First-principles data

In the lab, KIO4 (I41/a) shows a refractive index of 1.6205 (tetragonal, at 589 nm, in the basal plane) and a refractive index of 1.6479 (at 589 nm, along c, 298 K).
Task: estimate the r²SCAN shifted to the HSE06 gap result for KIO4 (I41/a).
Answer: RI at 589 nm (polarization ⊥ c) 1.75 and nc(589 nm) 1.74

Q: What does r²SCAN shifted to the HSE06 gap+SOC give for monoclinic RbBiClF₃ (#12)?
A: The 589 nm refractive index for polarization 19° off the c-axis is 1.68, the index of refraction along b at a wavelength of 589 nm is 1.70 and the index of refraction at 589 nm along a principal axis tilted 33° from a is 1.76.

Task: estimate the r²SCAN shifted to the HSE06 gap result for trigonal CsNaHgF₆ (#149).
Answer: RI at 589 nm (polarization ⊥ c) 1.74 and nc(589 nm) 1.73

Q: What does r²SCAN shifted to the HSE06 gap give for Ag5IF4 (C2/m)?
A: The index of refraction along b at a wavelength of 589 nm is 2.29, the refractive index at 589 nm approximately along c* is 2.41 and the index of refraction at 589 nm along a principal axis tilted 8° from a is 2.61.

Q: What does r²SCAN+rVV10 shifted to the HSE06 gap give for orthorhombic aluminum thiophosphate (#23)?
A: The index of refraction along a at a wavelength of 589 nm is 2.27, the index of refraction along b at a wavelength of 589 nm is 2.08 and the nc(589 nm) is 2.10.

Q: What does r²SCAN shifted to the HSE06 gap give for Hf2FePtSb2 (I-42d)?
A: The RI at 589 nm (polarization ⊥ c) is 5.36 and the nc(589 nm) is 5.29.

Task: estimate the r²SCAN+rVV10 shifted to the HSE06 gap result for rhombohedral Y₂SnAt₂ (#166).
Answer: RI at 589 nm (polarization ⊥ c) 1.72 and nc(589 nm) 3.42

Task: estimate the r²SCAN shifted to the HSE06 gap result for tetragonal CdBeS₂ (#115).
Answer: RI at 589 nm (polarization ⊥ c) 2.35 and nc(589 nm) 2.45

Task: estimate the r²SCAN+rVV10 shifted to the HSE06 gap result for orthorhombic CsK₂InP₂ (#72).
Answer: index of refraction along a at a wavelength of 589 nm 2.92, index of refraction along b at a wavelength of 589 nm 2.83 and nc(589 nm) 3.01

Task: estimate the r²SCAN shifted to the HSE06 gap result for RbPbTaO4 (P21/m).
Answer: refractive index at 589 nm approximately along c* 1.79, index of refraction along b at a wavelength of 589 nm 1.84 and index of refraction at 589 nm along a principal axis tilted 10° from a 1.86

Task: estimate the r²SCAN+rVV10 shifted to the HSE06 gap result for triclinic Pd(AsF₆)₂ (#2).
Answer: 589 nm refractive index for polarization 5° off the c-axis 1.53, index of refraction at 589 nm along a principal axis tilted 10° from a 1.54 and index of refraction at 589 nm along a principal axis tilted 22° from b 1.55

Q: What does r²SCAN shifted to the HSE06 gap give for RbPrW2O8 (C2/c)?
A: The 589 nm refractive index for polarization 57° off the c-axis is 2.05, the index of refraction at 589 nm along a principal axis tilted 17° from a is 2.09 and the index of refraction along b at a wavelength of 589 nm is 2.10.

Q: What does r²SCAN+rVV10 shifted to the HSE06 gap give for monoclinic K₂ZrBr₄Cl₂ (#12)?
A: The index of refraction at 589 nm along a principal axis tilted 26° from a is 1.89, the 589 nm refractive index for polarization 12° off the c-axis is 1.95 and the index of refraction along b at a wavelength of 589 nm is 1.96.

Q: What does r²SCAN shifted to the HSE06 gap give for hexagonal LiVSeS (#186)?
A: The RI at 589 nm (polarization ⊥ c) is 3.04 and the nc(589 nm) is 2.93.

Q: What does r²SCAN shifted to the HSE06 gap give for Rb4IrO4 (I4/m)?
A: The RI at 589 nm (polarization ⊥ c) is 2.06 and the nc(589 nm) is 1.78.

In experiments on CsPu2Cl7 (phase not stated), the refractive index is 1.85 (at 589 nm).
Task: estimate the r²SCAN+rVV10 shifted to the HSE06 gap result for orthorhombic CsPu₂Cl₇ (#65).
Answer: index of refraction along a at a wavelength of 589 nm 1.73, index of refraction along b at a wavelength of 589 nm 1.74 and nc(589 nm) 1.71

Q: What does r²SCAN+rVV10 shifted to the HSE06 gap give for rhombohedral NaLiPb₂Br₆ (#146)?
A: The RI at 589 nm (polarization ⊥ c) is 2.17 and the nc(589 nm) is 2.13.

Q: What does r²SCAN+U+rVV10 shifted to the HSE06 gap give for Fe2GaCl8 (Cm)?
A: The index of refraction along b at a wavelength of 589 nm is 1.88, the index of refraction at 589 nm along a principal axis tilted 32° from a is 1.92 and the 589 nm refractive index for polarization 31° off the c-axis is 1.99.

Task: estimate the r²SCAN+U shifted to the HSE06 gap result for orthorhombic Ba₄CoTa₁₀O₃₀ (#44).
Answer: index of refraction along a at a wavelength of 589 nm 2.20, index of refraction along b at a wavelength of 589 nm 2.15 and nc(589 nm) 2.17

Q: What does r²SCAN shifted to the HSE06 gap give for Nb15MoO40F (C2)?
A: The index of refraction along b at a wavelength of 589 nm is 2.20, the index of refraction at 589 nm along a principal axis tilted 16° from a is 2.27 and the 589 nm refractive index for polarization 40° off the c-axis is 2.35.

Q: What does r²SCAN shifted to the HSE06 gap give for Rb2CoRh2S4 (Fmmm)?
A: The index of refraction along a at a wavelength of 589 nm is 2.86, the index of refraction along b at a wavelength of 589 nm is 2.30 and the nc(589 nm) is 2.57.

Task: estimate the r²SCAN+U shifted to the HSE06 gap result for monoclinic lithium titanium pyrophosphate (#4).
Answer: 589 nm refractive index for polarization 42° off the c-axis 1.64, index of refraction along b at a wavelength of 589 nm 1.67 and index of refraction at 589 nm along a principal axis tilted 24° from a 1.67

Q: What does r²SCAN shifted to the HSE06 gap give for LaPS (Pnma)?
A: The index of refraction along a at a wavelength of 589 nm is 3.32, the index of refraction along b at a wavelength of 589 nm is 3.56 and the nc(589 nm) is 3.05.

Task: estimate the r²SCAN+rVV10 shifted to the HSE06 gap result for Cs5NbS4Br2 (Amm2).
Answer: index of refraction along a at a wavelength of 589 nm 1.94, index of refraction along b at a wavelength of 589 nm 1.92 and nc(589 nm) 1.93